Computed values

Rh at the (10-12)[1-210] symmetric tilt grain boundary of hcp Ru, on the Ru site under the strongest compression, 1 solute/0.69 nm²
functional: DFT-r2SCAN
remark: this method missed its lab check
segregation energy ΔE_seg from a bulk Ru substitutional site (negative if bound): 0.02 eV